DFT results

Formula; Space group; Method; Remark; Result
TaNbP2; Pc; PBEsol; -; "VRH shear modulus G 123.1 GPa; Hill-averaged Young's modulus 309.3 GPa; isotropic Poisson ratio (VRH) 0.257; v_L (polycrystal) 6.465 km/s; v_t (polycrystal) 3.700 km/s; elastic Debye temperature θ_D 490.8 K"
In4Sn4Bi3Sb; P-43m, cubic; PET-OMat-S (machine-learned potential); -; "VRH shear modulus G 9.06 GPa; Hill-averaged Young's modulus 24.99 GPa; highest Γ-point phonon frequency of the simulation cell 114.9 1/cm; energy relative to the composition-weighted average of InSnBi and InSnSb in their F-43m forms 4.516 meV per atom; isotropic Poisson ratio (VRH) 0.379; v_L (polycrystal) 2.625 km/s"
Pb4S2SeTe; R-3m; PBEsol; -; "VRH shear modulus G 30.26 GPa; Hill-averaged Young's modulus 76.52 GPa; elastic modulus C11 92.95 GPa; elastic modulus C12 28.45 GPa; elastic modulus C13 42.06 GPa"
RbNa2Au3BiSb; R3m, rhombohedral; SevenNet-l3i5+D3(BJ) (machine-learned potential); -; "VRH shear modulus G 10.93 GPa; Hill-averaged Young's modulus 29.06 GPa; highest Γ-point phonon frequency of the simulation cell 185.9 1/cm; energy relative to the composition-weighted average of RbNa2Au3Bi2 and RbNa2Au3Sb2 in their R-3m forms 0.186 meV per atom; isotropic Poisson ratio (VRH) 0.329; v_L (polycrystal) 2.289 km/s"
SrCu2SiS4; I-42m, tetragonal; PET-OMAD-S (machine-learned potential); -; "VRH shear modulus G 21.35 GPa; Hill-averaged Young's modulus 57.46 GPa; elastic modulus C11 117.5 GPa; elastic modulus C12 71.49 GPa; elastic modulus C13 54.16 GPa; elastic modulus C33 52.47 GPa"
Rb2K2AuBr2Cl; P2/m, monoclinic; r²SCAN; -; "VRH shear modulus G 7.53 GPa; Hill-averaged Young's modulus 19.31 GPa; energy relative to the composition-weighted average of Rb4AuBr2Cl and K4AuBr2Cl in their P2/m forms 5.417 meV per atom; isotropic Poisson ratio (VRH) 0.283; v_L (polycrystal) 2.659 km/s; v_t (polycrystal) 1.463 km/s"
HfP2O6ClF; P3m1, trigonal; SevenNet-0+D3(BJ) (machine-learned potential); -; "VRH shear modulus G 21.61 GPa; Hill-averaged Young's modulus 53.25 GPa; highest Γ-point phonon frequency of the simulation cell 1090 1/cm; isotropic Poisson ratio (VRH) 0.232"
Al2TeSSe; Cc, monoclinic; PET-MAD-S 1.6 (machine-learned potential); -; "VRH shear modulus G 16.39 GPa; Hill-averaged Young's modulus 40.76 GPa; highest Γ-point phonon frequency of the simulation cell 462.5 1/cm; energy relative to the composition-weighted average of Al2S2Se and Al2Te2Se in their I41md forms 1.193 meV per atom; isotropic Poisson ratio (VRH) 0.243; v_L (polycrystal) 3.784 km/s"
LuBiO4; P2/c, monoclinic; SevenNet-l3i5 (machine-learned potential); doubtful; "VRH shear modulus G 23.02 GPa; Hill-averaged Young's modulus 65.21 GPa; isotropic Poisson ratio (VRH) 0.416; v_L (polycrystal) 4.089 km/s; v_t (polycrystal) 1.547 km/s; elastic Debye temperature θ_D 222.9 K"
HfNi5RuZn; Amm2, orthorhombic; MACE-MPA-0 (machine-learned potential); -; "VRH shear modulus G 56.06 GPa; Hill-averaged Young's modulus 151.3 GPa; highest Γ-point phonon frequency of the simulation cell 226.7 1/cm; energy relative to the composition-weighted average of HfNi6Zn and HfRu6Zn in their P-6m2 forms 28.68 meV per atom; isotropic Poisson ratio (VRH) 0.349; v_L (polycrystal) 4.830 km/s"
spinel cadmium aluminate; Fd-3m, cubic; r²SCAN; -; "VRH shear modulus G 73.25 GPa; Hill-averaged Young's modulus 195.6 GPa; elastic modulus C11 251.9 GPa; elastic modulus C12 170.2 GPa; elastic modulus C44 108.2 GPa; isotropic Poisson ratio (VRH) 0.335"
Ir3Zn; Imm2, orthorhombic; PET-OMat-S (machine-learned potential); -; "VRH shear modulus G 106.9 GPa; Hill-averaged Young's modulus 283.4 GPa; isotropic Poisson ratio (VRH) 0.326; v_L (polycrystal) 4.730 km/s; v_t (polycrystal) 2.404 km/s; elastic Debye temperature θ_D 329.6 K"
Ba3LaO4; C2/m, monoclinic; SevenNet-0 (machine-learned potential); -; "VRH shear modulus G 27.68 GPa; Hill-averaged Young's modulus 72.85 GPa; isotropic Poisson ratio (VRH) 0.316; v_L (polycrystal) 4.107 km/s; v_t (polycrystal) 2.130 km/s; elastic Debye temperature θ_D 257.6 K"
LaY5Sb4As2; P1, triclinic; PET-OMAD-S (machine-learned potential); -; "VRH shear modulus G 33.31 GPa; Hill-averaged Young's modulus 85.14 GPa; highest Γ-point phonon frequency of the simulation cell 179.2 1/cm; energy relative to the composition-weighted average of LaY5Sb6 and LaY5As6 in their C2/m forms 19.64 meV per atom; isotropic Poisson ratio (VRH) 0.278; v_L (polycrystal) 4.225 km/s"
Mn3Co5Ni2; P4/mmm, tetragonal; PET-OMat-S (machine-learned potential); not the ground state; "VRH shear modulus G 78.97 GPa; Hill-averaged Young's modulus 173.0 GPa; elastic modulus C11 177.1 GPa; elastic modulus C12 -50.16 GPa; elastic modulus C13 69.21 GPa; elastic modulus C33 184.0 GPa"
Hf3Mo2Pd; Cmmm, orthorhombic; MACE-MPA-0 (machine-learned potential); -; "VRH shear modulus G 57.80 GPa; Hill-averaged Young's modulus 154.4 GPa; isotropic Poisson ratio (VRH) 0.336; v_L (polycrystal) 4.298 km/s; v_t (polycrystal) 2.139 km/s; elastic Debye temperature θ_D 271.3 K"
BaGaAl; P4/nmm; PBEsol; -; "VRH shear modulus G 22.52 GPa; Hill-averaged Young's modulus 53.53 GPa; elastic modulus C11 77.43 GPa; elastic modulus C12 11.60 GPa; elastic modulus C13 18.14 GPa; elastic modulus C33 29.67 GPa"
Sc2Zr3Zn2; R3m, rhombohedral; PBEsol; -; "VRH shear modulus G 41.30 GPa; Hill-averaged Young's modulus 107.2 GPa; elastic modulus C11 158.1 GPa; elastic modulus C12 57.36 GPa; elastic modulus C13 48.87 GPa; elastic modulus C33 168.1 GPa"
Sb2ScAlO6; R3m; HSE06; -; "VRH shear modulus G 42.72 GPa; Hill-averaged Young's modulus 111.9 GPa; elastic modulus C11 214.3 GPa; elastic modulus C12 100.5 GPa; elastic modulus C13 34.08 GPa; elastic modulus C33 150.8 GPa"
TiSiO4; P-421m; SevenNet-0 (machine-learned potential); -; "VRH shear modulus G 133.0 GPa; Hill-averaged Young's modulus 337.6 GPa; elastic modulus C11 317.1 GPa; elastic modulus C12 173.5 GPa; elastic modulus C13 180.5 GPa; elastic modulus C33 560.5 GPa"
Zr2Ti2N3; C2/m; MACE-MPA-0 (machine-learned potential); -; "VRH shear modulus G 110.6 GPa; Hill-averaged Young's modulus 282.2 GPa; isotropic Poisson ratio (VRH) 0.276; v_L (polycrystal) 7.673 km/s; v_t (polycrystal) 4.266 km/s; elastic Debye temperature θ_D 609.5 K"
HfTi2Co2Li3; Ama2; MACE-MPA-0 (machine-learned potential); -; "VRH shear modulus G 18.07 GPa; Hill-averaged Young's modulus 49.72 GPa; highest Γ-point phonon frequency of the simulation cell 412.5 1/cm; energy relative to the composition-weighted average of Hf3Co2Li3 and Ti3Co2Li3 in their P-62m forms 3.744 meV per atom; isotropic Poisson ratio (VRH) 0.376; v_L (polycrystal) 4.077 km/s"
CuCdBi; F-43m, cubic; MACE-MPA-0 (machine-learned potential); -; "VRH shear modulus G 17.41 GPa; Hill-averaged Young's modulus 47.21 GPa; elastic modulus C11 85.37 GPa; elastic modulus C12 39.26 GPa; elastic modulus C44 14.40 GPa; isotropic Poisson ratio (VRH) 0.356"
Mg2Y3In; P-3m1, trigonal; PET-MAD-S 1.6 (machine-learned potential); -; "VRH shear modulus G 29.09 GPa; Hill-averaged Young's modulus 72.98 GPa; elastic modulus C11 102.8 GPa; elastic modulus C12 28.89 GPa; elastic modulus C13 17.79 GPa; elastic modulus C33 111.6 GPa"
CuRhF6; P-31c; PBEsol; -; "VRH shear modulus G 31.72 GPa; Hill-averaged Young's modulus 80.63 GPa; elastic modulus C11 88.22 GPa; elastic modulus C12 31.68 GPa"
Ta2Nb3Pt; Cmmm, orthorhombic; MACE-MPA-0 (machine-learned potential); -; "VRH shear modulus G 56.15 GPa; Hill-averaged Young's modulus 154.3 GPa; highest Γ-point phonon frequency of the simulation cell 189.3 1/cm; isotropic Poisson ratio (VRH) 0.374; v_L (polycrystal) 4.640 km/s; v_t (polycrystal) 2.079 km/s"
ZnCdSn2Sb4; I-4; LDA; -; "VRH shear modulus G 23.54 GPa; Hill-averaged Young's modulus 60.76 GPa; highest Γ-point phonon frequency of the simulation cell 198.2 1/cm; energy relative to the composition-weighted average of ZnSnSb2 and CdSnSb2 in their I-42d forms 3.540 meV per atom; isotropic Poisson ratio (VRH) 0.290; v_L (polycrystal) 3.668 km/s"
Cd3Zn2Te5; Cm, monoclinic; PET-OMAD-S (machine-learned potential); -; "VRH shear modulus G 16.87 GPa; Hill-averaged Young's modulus 44.79 GPa; isotropic Poisson ratio (VRH) 0.327; v_L (polycrystal) 3.362 km/s; v_t (polycrystal) 1.704 km/s; elastic Debye temperature θ_D 179.8 K"
Ca2Cu3Ge; P63/mmc; PET-MAD-S 1.6 (machine-learned potential); -; "VRH shear modulus G 38.01 GPa; Hill-averaged Young's modulus 96.42 GPa; elastic modulus C11 119.7 GPa; elastic modulus C12 43.94 GPa; elastic modulus C13 39.58 GPa; elastic modulus C33 139.5 GPa"
BaIrAl4; Pmma, orthorhombic; PET-OMat-S (machine-learned potential); -; "VRH shear modulus G 45.39 GPa; Hill-averaged Young's modulus 109.7 GPa; highest Γ-point phonon frequency of the simulation cell 463.3 1/cm; isotropic Poisson ratio (VRH) 0.208; v_L (polycrystal) 4.698 km/s; v_t (polycrystal) 2.852 km/s"
Ca2Pb4Te2Se3S; Pmmm, orthorhombic; PET-OMat-S (machine-learned potential); -; "VRH shear modulus G 23.77 GPa; Hill-averaged Young's modulus 60.47 GPa; highest Γ-point phonon frequency of the simulation cell 220.7 1/cm; energy relative to the composition-weighted average of Ca2Pb4Te3Se3 and Ca2Pb4Se3S3 in their Pmmm forms 3.665 meV per atom; isotropic Poisson ratio (VRH) 0.272; v_L (polycrystal) 3.417 km/s"
Pd8Sn3Pb; Pm, monoclinic; PET-MAD-S 1.6 (machine-learned potential); -; "VRH shear modulus G 24.66 GPa; Hill-averaged Young's modulus 69.03 GPa; highest Γ-point phonon frequency of the simulation cell 186.2 1/cm; energy relative to the composition-weighted average of Pd2Sn and Pd2Pb in their Pnma forms 4.456 meV per atom; isotropic Poisson ratio (VRH) 0.399; v_L (polycrystal) 3.591 km/s"